Calculated properties

Q: What does r2SCAN+U give for monoclinic Ta2ScFeO8 (space group No. 10)?
A: The energy of formation is -3.04 eV per atom.

Q: What does r²SCAN give for tetragonal Be8Ni (space group No. 139)?
A: The energy of formation is -0.11 eV per atom.

Q: What does GGA-PBEsol give for trigonal Co3NaSe6 (space group No. 162)?
A: The energy of formation is -0.43 eV per atom.

Q: What does r²SCAN give for tetragonal FeSr2LiN2 (space group No. 136)?
A: The energy of formation is -0.64 eV per atom.

Q: What does r²SCAN give for tetragonal CuRb3F5 (space group No. 127)?
A: The energy of formation is -2.61 eV per atom.

Q: What does r2SCAN+rVV10 give for orthorhombic PdCs2As2 (space group No. 63)?
A: The energy of formation is -0.45 eV per atom.

Task: estimate the r2SCAN+U+rVV10 result for monoclinic MoCoI5 (space group No. 12).
Answer: energy of formation -0.39 eV per atom

Q: What does GGA-PBE give for monoclinic Pt2YB2 (space group No. 15) (no spin)?
A: The energy of formation is -0.76 eV per atom.

Q: What does r²SCAN give for Cs3Rb4Ba2Ni (space group C2/m)?
A: The energy of formation is 0.04 eV per atom.

Q: What does r²SCAN give for Sc6NiSi3 (space group Amm2)?
A: The energy of formation is -0.68 eV per atom.

Q: What does r2SCANh give for triclinic Ti2Lu5LiO12 (space group No. 2)?
A: The energy of formation is -3.59 eV per atom.

Q: What does r²SCAN give for tetragonal AlCuNa2P2 (space group No. 115)?
A: The energy of formation is -0.57 eV per atom.

Task: estimate the r2SCAN+U result for orthorhombic sodium manganate (space group No. 70).
Answer: energy of formation -1.60 eV per atom
Experimentally, Na2MnO4 (phase not stated) has a formation enthalpy of -274 kcal/mol.

Q: What does r²SCAN give for tetragonal InCu2ZrY (space group No. 136)?
A: The energy of formation is -0.36 eV per atom.

Q: What does r²SCAN give for tetragonal NiBaC2 (space group No. 123)?
A: The energy of formation is -0.12 eV per atom.

Q: What does GGA-PBE give for monoclinic GaNa5Se4 (space group No. 11)?
A: The energy of formation is -1.01 eV per atom.